| formula | symmetry | system | functional | remark | result |
|---|---|---|---|---|---|
| a-SiO2 with a surface OH coverage of 4.1 per nm² | - | tricarbonyl(trimethylenemethane)ruthenium adsorbed on a full inhibitor layer of methanesulfonic acid (bound by MeSO3H + OH* → CH3SO3* + H2O; 3.4 per nm²), less one molecule per cell,, simulation cell cross-section 1.45 nm² | r2SCAN+rVV10 | one patch of a glass that a learned potential made; the slab has a lower form | shortest O–Si distance between the molecule and the surface (O in the molecule, Si in the surface) 3.26 Å; z(Ru, precursor) − z(top heavy atom, undisturbed layer) 0.1 Å; sum of the Bader net atomic charges over the adsorbed molecule 0.00 e |
| freestanding (111)-oriented nonpolar Pbcn ZrO2 thin film with a thickness of 5 cation layers | - | indexing cell 5.0 Å × 5.6 Å × 5.2 Å, H2O uptake of 2 per 48 Å² per side | one-shot HSE06 on r2SCAN+rVV10 orbitals and geometries | the same calculation in r2SCAN+rVV10 missed its lab check; the Pbcn crystal isn't quite a minimum; it may have no barrier to the lower form; only metastable | specific surface energy (mean of both faces, relative to the crystal and free H2O at 0 K) 0.22 J/m²; adsorption energy per H2O relative to the bare film (negative if favorable) -1.504 eV |
| electron-impact cracking of CrOCl gas to CrO⁺ + Cl + 2e⁻ | - | - | ωB97M-V//ωB97X-D3(BJ) | not checked against measurements | thermochemical onset at 0 K 12.36 eV |
| non-crystalline Si3N4 with 4.3 surface NH2 and 4.3 surface NH per square nanometer | - | reaction N-H* + HfI4 → N-HfI3* + HI at a full inhibitor layer of acetic acid (bound by AcOH + NH2* → C2H3O2* + NH3; 4.3 per nm²), in-plane cell area 1.16 nm², pressure of the gas 10 Pa | transition-state theory on HSE06-D3(BJ)//r2SCAN+rVV10 | not checked against measurements; its edge-sharing tetrahedra may be unusually reactive; one patch of a glass that a learned potential made; the slab has a lower form; with estimated vibrations | log10 of net reaction events per site per second at 150 °C, disregarding competing reactions -6.8; log10 of net reaction events per site per second at 250 °C, disregarding competing reactions -3.1; log10 of net reaction events per site per second at 350 °C, disregarding competing reactions -2.5 |
| CCOH(ads) → CCO(ads) + H(ads) on the Ru(10-15) surface | - | - | harmonic transition-state theory on optB88-vdW//rev-vdW-DF2 | the same calculation in rev-vdW-DF2 missed its lab check on barriers | log₁₀ of the forward rate constant k_f (s⁻¹) at 200 °C 2.8; log₁₀ of the forward rate constant k_f (s⁻¹) at 300 °C 4.6; log₁₀ of the forward rate constant k_f (s⁻¹) at 400 °C 5.8; 300 °C reverse rate constant per site at unit coverages, log10(k/s⁻¹) 0.5 |
| cubic strontium titanate | Pm-3m, No. 221 | Mo_Ti defect, Δμ_i = 0 for all elements, relative to the elemental phases | r2SCAN with HSE06 band edges | not checked against measurements | formation energy (E_F = E_g/2) 2.06 eV; most stable charge state with the Fermi level at midgap 2 e |
| the gas-phase reaction VCl3(OtBu) → VCl3 + OtBu | - | - | a collision-limit estimate on PBE0-D3(BJ) | not checked against measurements | upper-limit estimate of log10(k_∞ / s⁻¹) at T = 200 °C -15.8; upper-limit estimate of log10(k_∞ / s⁻¹) at T = 300 °C -9.6; upper-limit estimate of log10(k_∞ / s⁻¹) at T = 400 °C -5.3 |
| MoN (molybdenum mononitride) | Pnma, No. 62 | H_i defect, competing low-energy geometry, H–N coordination number 1, d(H–nearest ideal N site) = 1.08 Å | r2SCAN | rough, from a coarse k-mesh | trace of the relaxation volume tensor 4.4 Å³ |
| amorphous InGaZnO4 | - | H atom (of a hydroxyl; nearest O at 0.983 and 1.71 Å; its O has Ga at 1.92 Å (which has 5 O), Zn at 1.98 Å (5 O)) at interstitial H (charge -1; as a hydroxyl; nearest metals Ga at 2.4 Å, Ga at 2.4 Å, Zn at 2.6 Å, Zn at 3.1 Å and Zn at 3.1 Å) | HSE06 on r2SCAN geometries | such values missed their lab check, which had only other elements; a learned potential made the glass; metals trap two of the electrons, and in HSE06 such forms are almost never as stable as charge +1; includes a lasting rearrangement of the glass | nuclear quadrupole coupling constant C_Q of ²H 0.230 MHz; EFG asymmetry parameter η 0.07 |
| YNiGe | Pnma, No. 62 | r2SCAN-relaxed structure, b < a < c | LAK | - | Sharvin conductance per unit area through the (111) plane 0.519 ×10¹⁵ S/m² |
| fluorinated (-111)-oriented slab of monoclinic HfO2 with 18.3 × 10¹⁴ fluorine atoms per cm² | - | reaction Hf* + F* + HCl(g) → HfCl* + HF(g) at a top Hf atom (originally bonded to already come out onto the surface, 6.3 Å from its site, and has 6 F), surface: rebuilt, cell area: 1.31 nm² | r2SCAN+rVV10 | not checked against measurements; the surface has many rebuilt forms, and lower ones may exist; the surface is metastable, as it has a lower form | reaction energy of the ligand uptake step 0.22 eV |
| glassy SiO_x at x = 1.75 (Si40O70 structural model) | - | reaction Si-O + H2O → Si-OH + H-O of one molecule with one Si-O bond, in the reactant complex for cleavage of one typical Si–O bond (length 1.62 Å, Si–O–Si angle 127°, Si center bound to 4 O, departing O to 2 Si) | r2SCAN+rVV10 | the glass is a bond-switching model | separation between the Si under attack and the departing O 1.62 Å; Si···O separation of the attacked centre and the guest molecule's O 5.18 Å; distance between the attacking molecule's oxygen and the transferring hydrogen 0.97 Å; O···H distance (leaving atom to transferred atom) 3.59 Å |
| gas-phase ion-pair formation e⁻ + RhCp(PH3) → Rh(PH3)⁺ + Cp⁻ + e⁻ | - | - | PBE0-D3(BJ)//ωB97X-D3(BJ) | not checked against measurements; a ground state's spin is unsure | thermochemical onset at 0 K 7.95 eV |
| gas-phase ion-pair formation e⁻ + ZrCpH → ZrCp⁺ + H⁻ + e⁻ | - | - | PBE0-D3(BJ)//ωB97X-D3(BJ) | not checked against measurements | thermochemical onset at 0 K 7.89 eV |
| the gas-phase dissociative ionization e⁻ + IrCl3Br → IrCl2Br⁺ + Cl + 2 e⁻ | - | - | PBE0-D3(BJ)//ωB97X-D3(BJ) | not checked against measurements; a ground state's spin is unsure | thermochemical onset at 0 K 11.66 eV |
| diffusion of the Al vacancy along the Σ5 (310)[001] symmetric tilt grain boundary in L12 Al3Sc | - | - | RPBE | not checked against measurements | E_seg relative to the same defect in bulk Al3Sc (negative = bound) -0.93 eV |
| amorphous In-Ga oxide (In:Ga = 1:5) | - | O atom (bonded to 1 In and 2 Ga at 1.81 to 2.32 Å), defect-free, quenched sample 1 | LAK on r2SCAN geometries | such values missed their lab check; a learned potential made the glass | NQCC C_Q for ¹⁷O 4.69 MHz |
| dissociation of adsorbed SiN into adsorbed N and Si on Al/Ir-terminated IrAl(110) | - | - | RPBE//rev-vdW-DF2 | not checked against measurements | energy change of the surface reaction, each species adsorbed on its own 0.28 eV |
| gaseous Al(SH) | - | name: (sulfanyl)aluminium | B2GP-PLYP-D3(BJ)//ωB97X-D3(BJ) | not checked against measurements | vertical IP 8.49 eV; adiabatic ionization energy 8.46 eV; electron affinity (vertical) 0.16 eV |
| gaseous Mo(NtBu)(NMe2)2 | - | name: (tert-butylimido)bis(dimethylamido)molybdenum | ωB97M-V//ωB97X-D3(BJ) | not checked against measurements; a ground state's spin is unsure | vertical IP 5.71 eV; adiabatic ionization energy 5.68 eV; adiabatic electron affinity (AEA) 0.64 eV |
| clean W(110) surface | - | ZrCl4 adsorbed on a full inhibitor layer of (dimethylamino)trimethylsilane (bound by SiMe3(NMe2) → SiC5H14N* + ½ H2; 2.0 per nm²), less one molecule per cell,, simulation cell cross-section 1.48 nm² | r2SCAN+rVV10 | not checked against measurements | E_ads of the molecule (negative = bound) -3.92 eV |
| α-PbO2-type (TiO2)_8 cell with 1 Ti → Si | - | relaxed to zero stress | LDA | the same calculation in r2SCAN+rVV10 missed its lab check; these methods wrongly put other TiO2 phases below rutile; the α-PbO2-type cell's phonons weren't tested | energy relative to rutile -33.7 meV per formula unit |
| h-BN-like Zn0.67Mg0.33O with 8.33% Be substitution on the cation sublattice, layers constrained to be planar | - | fully relaxed, single Zn28Mg16Be4O48 SQS | HSE06 on r2SCAN+rVV10 geometries | not checked against measurements | valence-band-edge shift from the wurtzite phase, referenced to the anions 0.19 eV; CBO with respect to the wurtzite phase (anion-aligned, positive if higher than in wurtzite) 0.09 eV |
| amorphous indium gallium oxide with an atomic In:Ga ratio of 3:1 | - | Ga atom (bonded to 4 O at 1.81 to 1.91 Å) (the lower in coupling of 2 such), quenched, defect-free, sample ID 2 | r2SCAN | such values missed their lab check; a learned potential made the glass | ⁷¹Ga quadrupolar coupling constant C_Q 13.6 MHz; EFG asymmetry parameter η 0.55 |
| the gas-phase dissociative electron attachment e⁻ + GeMe2(OMe) → GeMe2⁻ + OCH3 | - | - | r2SCAN-D4//ωB97X-D3(BJ) | not checked against measurements | thermochemical onset at 0 K 2.00 eV |
| gas-phase reaction SiCl3N(C(CH3)(NCH3))(CH3) → CH3NC(CH3)NCH2 + SiHCl3 | - | - | RPBE//PBE0-D3(BJ) | the same calculation in ωB97M-V missed its lab check on main-group barriers | activation enthalpy ΔH‡ at 298 K, one step 227.6 kJ mol⁻¹ |
| polar orthorhombic (Pca21) ZrO2 with Ti on 12.5% of the cation sites | - | (001) film, equibiaxial strain +2%, one SQS realization, cell contents Zr28Ti4O64 | r2SCAN+rVV10 | the polar phase is strongly distorted | average Born effective charge of Ti 5.42 e; average Born effective charge of Zr 5.43 e; average Born effective charge of O -2.71 e |
| dissociation of adsorbed SiHCl2 into SiHCl* and Cl* on Si-terminated Mo5Si3(110) | - | - | RPBE//rev-vdW-DF2 | not checked against measurements | energy change of the surface reaction, each species adsorbed on its own -0.08 eV |
| an extra Mg atom in amorphous sp²-bonded BN | - | Fermi level at mid-gap | DD-PBE0 on r2SCAN geometries | not checked against measurements; the glass is a bond-switching model; no lower charge was tried | charge state with the lowest formation energy 0.00 e |
| gaseous InBr3(SMe2)⁻ | - | doublet, anion of: tribromo(dimethyl sulfide)indium | ωB97X-D3(BJ) | - | stockholder (Hirshfeld) charge on In 0.22 e; Hirshfeld q_min(Br) -0.42 e; maximum Br partial atomic charge (Hirshfeld) -0.40 e; Hirshfeld charge on the dimethyl sulfide ligand 0.03 e; net Hirshfeld spin population at the In site 0.53; minimum Br atomic spin population (Hirshfeld) 0.14 |
| P-doped 3C-SiC (F-43m) with 6.25% of the C sites substituted (3.0×10²¹ cm⁻³) | - | periodic dopants in the neutral charge state, lattice vectors of the r2SCAN-relaxed undoped host, spin-orbit effects omitted | LAK on r2SCAN geometries | the same calculation in HSE06 missed its lab check | computed change in E_g with doping (host-like valence edge to host-like conduction edge) -0.299 eV |
| Si:ZrO2 in the antipolar Pbca phase, 6.25 cation% Si | - | coherent with the (111) plane of the polar phase at +3% biaxial strain, in its own most stable orientation, one SQS supercell (Zr30Si2O64) | r2SCAN | not checked against measurements | min(a_pc, b_pc, c_pc) 5.124 Å; second-longest pseudocubic lattice parameter 5.147 Å; max(a_pc, b_pc, c_pc) 5.305 Å |